Calculated properties

K8Li6Be6GeF30 in Pm-3 by r2SCAN+rVV10 -> ΔE<sub>f</sub> -3.3 eV/atom
La<sub>3</sub>O<sub>2</sub>NSe in R3m, rhombohedral, temperature: 300 by r²SCAN -> r2SCAN BTE 4ph share of heat-carrying phonon scattering at T = 300 K 7 %, r2SCAN BTE mean free path Λ<sub>50</sub> at 50% thermal conductivity accumulation at 300 K 31.0 nm